C9H10EuN3O9 (P-1) | DFT-HSE06 | computed least direct gap: 2.42 eV
tetragonal BaAl2Te4 (P4/nbm) | GW (G0W0 from r²SCAN) | computed least direct gap: 2.88 eV | quasiparticle weight at valence top: 0.79 | quasiparticle weight at conduction bottom: 0.80 | computed band gap with spin-orbit coupling: 2.63 eV | computed least direct gap with spin-orbit coupling: 2.63 eV
orthorhombic Li2PbNiO4 (Imma) | DFT-HSE06 | computed least direct gap: 2.31 eV | computed band gap with spin-orbit coupling: 2.33 eV
monoclinic Ba3Si3ON5Cl (Cc) | DFT-HSE06 | computed least direct gap: 2.78 eV | computed band gap with spin-orbit coupling: 2.78 eV
Hg3PaS2Cl6 (C2/m) | DFT-HSE06 | computed least direct gap: 1.06 eV
tetragonal SrPdBr4 (I-4m2) | DFT-HSE06 | computed least direct gap: 2.26 eV | computed band gap with spin-orbit coupling: 2.15 eV
V4O7F5 (P1) | DFT-HSE06 | computed least direct gap: 2.18 eV
rhombohedral LiTlO (R-3m) | DFT-HSE06 | computed least direct gap: 2.43 eV | computed band gap with spin-orbit coupling: 2.04 eV | computed least direct gap with spin-orbit coupling: 2.35 eV